DFT (r2SCAN) predicts that CaRhIrAs2 (space group I-4m2) has an arsenic 4p occupation number per atom of 3.7 and a band center ε_4p − E_F of occupied As states of -4.88 eV.

DFT (r2SCAN) predicts that Mg2Pd5SnSi2 (space group P4/mbm) has a silicon 3p occupation number per atom of 3.1 and a band center ε_3p − E_F of occupied Si states of -4.42 eV.

DFT (r2SCAN) gives Tl2TmF5 (space group Immm) a thallium 6s occupation number per atom of 1.8, a mean energy of the filled thallium 6s states measured from the valence band edge of -2.08 eV, a thallium 6p occupation number per atom of 0.4, a mean energy of the filled thallium 6p states measured from the valence band edge of -2.89 eV, a thulium 5d occupation number per atom of 1.0 and a mean energy of the filled thulium 5d states measured from the valence band edge of -3.70 eV.

DFT (r2SCAN) gives HfZrTiPd4P4 (space group Pm) a palladium 4d occupation number per atom of 9.2, a band center ε_4d − E_F of occupied Pd states of -4.03 eV, a phosphorus 3p occupation number per atom of 3.8 and a band center ε_3p − E_F of occupied P states of -4.34 eV.

DFT (r2SCAN) gives Ti2Ni2GaSb (space group I-42d) a titanium 3d occupation number per atom of 2.9, a mean energy of the filled titanium 3d states measured from the valence band edge of -1.61 eV, a nickel 3d occupation number per atom of 8.8, a mean energy of the filled nickel 3d states measured from the valence band edge of -2.26 eV, a gallium 4s occupation number per atom of 1.3 and a mean energy of the filled gallium 4s states measured from the valence band edge of -6.41 eV.

r2SCAN+rVV10 gives C10H10N2O8 (space group P-1) a carbon 2p occupation number per atom of 2.3, a mean energy of the filled carbon 2p states measured from the valence band edge of -5.30 eV, a hydrogen 1s occupation number per atom of 0.4, a mean energy of the filled hydrogen 1s states measured from the valence band edge of -7.03 eV, an oxygen 2p occupation number per atom of 4.7 and a mean energy of the filled oxygen 2p states measured from the valence band edge of -3.93 eV.

DFT (r2SCAN) gives Rb5SbO5 (space group C2/c) a rubidium 4p occupation number per atom of 5.9, a mean energy of the filled rubidium 4p states measured from the valence band edge of -10.40 eV, an antimony 5s occupation number per atom of 0.7, a mean energy of the filled antimony 5s states measured from the valence band edge of -6.64 eV, an antimony 5p occupation number per atom of 1.2 and a mean energy of the filled antimony 5p states measured from the valence band edge of -3.26 eV.

r2SCAN+rVV10 gives C6H5BrN2 (space group P2_1/c) a carbon 2p occupation number per atom of 2.5, a mean energy of the filled carbon 2p states measured from the valence band edge of -5.35 eV, a hydrogen 1s occupation number per atom of 0.6, a mean energy of the filled hydrogen 1s states measured from the valence band edge of -6.51 eV, a nitrogen 2p occupation number per atom of 3.2 and a mean energy of the filled nitrogen 2p states measured from the valence band edge of -4.81 eV.

DFT (r2SCAN) predicts that Pd3Au4Zn2 (space group C2/m) has a palladium 4d occupation number per atom of 9.5, a band center ε_4d − E_F of occupied Pd states of -2.51 eV, a gold 5d occupation number per atom of 9.8, a band center ε_5d − E_F of occupied Au states of -4.32 eV, a zinc 3d occupation number per atom of 10 and a band center ε_3d − E_F of occupied Zn states of -7.38 eV.

DFT (r2SCAN) predicts that Sc8InS4 (space group I4/m) has a sulfur 3p occupation number per atom of 4.7 and a band center ε_3p − E_F of occupied S states of -5.38 eV.

DFT (r2SCAN) gives Y2Ir4GeSi3 (space group P-4m2) an yttrium 4d occupation number per atom of 2.1, a band center ε_4d − E_F of occupied Y states of -2.96 eV, an iridium 5d occupation number per atom of 8.1, a band center ε_5d − E_F of occupied Ir states of -3.45 eV, a germanium 4s occupation number per atom of 1.3 and a band center ε_4s − E_F of occupied Ge states of -9.82 eV.

DFT (r2SCAN) predicts that Zr3Fe8Ga (space group P3m1) has a zirconium 4d occupation number per atom of 3.2, a band center ε_4d − E_F of occupied Zr states of -2.30 eV, an iron 3d occupation number per atom of 6.8, a band center ε_3d − E_F of occupied Fe states of -2.39 eV, a gallium 4s occupation number per atom of 1.3 and a band center ε_4s − E_F of occupied Ga states of -6.93 eV.

DFT (r2SCAN) predicts that La2NiGa12 (space group P4/nbm) has a gallium 4s occupation number per atom of 1.0, a band center ε_4s − E_F of occupied Ga states of -6.62 eV, a gallium 4p occupation number per atom of 2.0 and a band center ε_4p − E_F of occupied Ga states of -3.65 eV.

r2SCAN+rVV10 predicts that Cs2NaAmBr6 (space group Fm-3m) has a cesium 5p occupation number per atom of 6.0, a mean energy of the filled cesium 5p states measured from the valence band edge of -7.58 eV, an americium 6d occupation number per atom of 2.0, an americium 5f occupation number per atom of 6.3, a mean energy of the filled americium 5f states measured from the valence band edge of -0.74 eV and a bromine 4p occupation number per atom of 5.5.

r2SCAN+U+rVV10 predicts that Rb3KMn2Cl8 (space group P-3m1) has a rubidium 4p occupation number per atom of 6.0, a mean energy of the filled rubidium 4p states measured from the valence band edge of -9.51 eV, a potassium 3p occupation number per atom of 6.0, a mean energy of the filled potassium 3p states measured from the valence band edge of -11.64 eV, a manganese 3d occupation number per atom of 5.2 and a mean energy of the filled manganese 3d states measured from the valence band edge of -2.25 eV.

DFT (r2SCAN) predicts that Hf2CrRh (space group P4/mmm) has a hafnium 5d occupation number per atom of 3.0, a band center ε_5d − E_F of occupied Hf states of -2.48 eV, a chromium 3d occupation number per atom of 5.1, a band center ε_3d − E_F of occupied Cr states of -1.66 eV, a rhodium 4d occupation number per atom of 8.3 and a band center ε_4d − E_F of occupied Rh states of -3.35 eV.

DFT (r2SCAN) gives FeSbTe (space group P2_1/c) a tellurium 5s occupation number per atom of 1.8, a band center ε_5s − E_F of occupied Te states of -12.23 eV, a tellurium 5p occupation number per atom of 4.2 and a band center ε_5p − E_F of occupied Te states of -4.03 eV.

DFT (r2SCAN) predicts that SrPd4Sn2 (space group I4/mcm) has a palladium 4d occupation number per atom of 9.4, a band center ε_4d − E_F of occupied Pd states of -3.01 eV, a tin 5s occupation number per atom of 1.4, a band center ε_5s − E_F of occupied Sn states of -7.81 eV, a tin 5p occupation number per atom of 2.8 and a band center ε_5p − E_F of occupied Sn states of -3.22 eV.

DFT (r2SCAN) predicts that Sc2AgAu4Al (space group R-3m) has an aluminum 3p occupation number per atom of 2.7 and a band center ε_3p − E_F of occupied Al states of -3.83 eV.

r2SCAN+rVV10 gives La8Bi5Sb (space group I-4) a lanthanum 5d occupation number per atom of 2.1, a band center ε_5d − E_F of occupied La states of -2.05 eV, a lanthanum 4f occupation number per atom of 0.1, a band center ε_4f − E_F of occupied La states of -1.66 eV, a bismuth 6s occupation number per atom of 1.6 and a band center ε_6s − E_F of occupied Bi states of -10.94 eV.

DFT (r2SCAN) gives RaBe(PO4)F (space group Cc) a phosphorus 3p occupation number per atom of 1.1, a mean energy of the filled phosphorus 3p states measured from the valence band edge of -4.71 eV, an oxygen 2p occupation number per atom of 5.1, a mean energy of the filled oxygen 2p states measured from the valence band edge of -2.36 eV, a fluorine 2p occupation number per atom of 5.7 and a mean energy of the filled fluorine 2p states measured from the valence band edge of -2.84 eV.

DFT (r2SCAN) predicts that NbVSnC (space group P-3m1) has a tin 5p occupation number per atom of 2.7, a band center ε_5p − E_F of occupied Sn states of -3.78 eV, a carbon 2p occupation number per atom of 3.3 and a band center ε_2p − E_F of occupied C states of -4.62 eV.

DFT (r2SCAN) gives Ti2IrPd (space group P4/mmm) a titanium 3d occupation number per atom of 2.8, a band center ε_3d − E_F of occupied Ti states of -2.19 eV, an iridium 5d occupation number per atom of 7.9, a band center ε_5d − E_F of occupied Ir states of -3.59 eV, a palladium 4d occupation number per atom of 9.3 and a band center ε_4d − E_F of occupied Pd states of -3.74 eV.

DFT (r2SCAN) gives RbKPtC2 (space group P3m1) a carbon 2p occupation number per atom of 3.3 and a mean energy of the filled carbon 2p states measured from the valence band edge of -3.86 eV.

DFT (r2SCAN) gives ScZrTi (space group P-3m1) a scandium 3d occupation number per atom of 1.9, a band center ε_3d − E_F of occupied Sc states of -1.07 eV, a zirconium 4d occupation number per atom of 3.2, a band center ε_4d − E_F of occupied Zr states of -1.48 eV, a titanium 3d occupation number per atom of 2.9 and a band center ε_3d − E_F of occupied Ti states of -1.30 eV.

r2SCAN+rVV10 predicts that C10H9Cl2HgN3 (space group P-1) has a mercury 5d occupation number per atom of 10, a mean energy of the filled mercury 5d states measured from the valence band edge of -5.83 eV, a carbon 2p occupation number per atom of 2.7, a mean energy of the filled carbon 2p states measured from the valence band edge of -5.32 eV, a nitrogen 2p occupation number per atom of 3.6 and a mean energy of the filled nitrogen 2p states measured from the valence band edge of -5.29 eV.

r2SCAN+rVV10 gives KCeCuTe4 (space group P4/nmm) a potassium 3p occupation number per atom of 6.0, a band center ε_3p − E_F of occupied K states of -14.38 eV, a cerium 5d occupation number per atom of 2.0, a cerium 4f occupation number per atom of 1.2, a band center ε_4f − E_F of occupied Ce states of -0.52 eV and a copper 3d occupation number per atom of 9.8.

DFT (r2SCAN) predicts that Heusler Pd2TiSn (space group Fm-3m) has a tin 5p occupation number per atom of 3.1 and a band center ε_5p − E_F of occupied Sn states of -3.78 eV.

DFT (r2SCAN) gives Ga(IO3)3 (space group P6_3) a gallium 4s occupation number per atom of 0.5, a mean energy of the filled gallium 4s states measured from the valence band edge of -6.47 eV, a gallium 4p occupation number per atom of 0.8, a mean energy of the filled gallium 4p states measured from the valence band edge of -4.42 eV, an iodine 5p occupation number per atom of 2.2 and a mean energy of the filled iodine 5p states measured from the valence band edge of -4.81 eV.

r2SCAN+rVV10 predicts that C9H18AgClN6S3 (space group R3c) has a silver 4d occupation number per atom of 9.9, a mean energy of the filled silver 4d states measured from the valence band edge of -2.26 eV, a carbon 2p occupation number per atom of 2.6, a mean energy of the filled carbon 2p states measured from the valence band edge of -6.17 eV, a nitrogen 2p occupation number per atom of 3.8 and a mean energy of the filled nitrogen 2p states measured from the valence band edge of -6.34 eV.

DFT (r2SCAN) predicts that YZrSbO6 (space group P-31c) has an antimony 5p occupation number per atom of 1.0, a mean energy of the filled antimony 5p states measured from the valence band edge of -4.15 eV, an oxygen 2p occupation number per atom of 5.0 and a mean energy of the filled oxygen 2p states measured from the valence band edge of -1.78 eV.

r2SCAN+rVV10 gives Tl2YGaBr6 (space group R3) a gallium 4p occupation number per atom of 0.9, a bromine 4p occupation number per atom of 5.4 and a mean energy of the filled bromine 4p states measured from the valence band edge of -2.20 eV.